CrVO3 [R-3], transition: Néel by r2SCAN+U fit to orders, Monte Carlo -> Néel temperature by the fit to orders 144 K [measured: CrVO3 (phase not stated): Néel temperature 163 K (approximate)]
Mn2F5 [P-1] by r2SCAN+U fit to orders, Monte Carlo -> Néel temperature by the fit to orders 140 K [measured: Mn2F5 (phase not stated): Néel temperature 54 K (magnetic measurements)]
tetragonal TaMo2O6 [P42nm, #102], transition: Néel by r2SCAN+U fit to orders, Monte Carlo -> Néel temperature by the fit to orders 146 K
monoclinic CrS [C2/c, #15], transition: Néel by r2SCAN fit to orders, Monte Carlo -> Néel temperature by the fit to orders 502 K [measured: Néel temperature 180 °C, or 453 K (monoclinic)]
monoclinic NiFe2O4 [C2/m, #12], transition: Néel by r2SCAN+U fit to orders, Monte Carlo -> Néel temperature by the fit to orders 683 K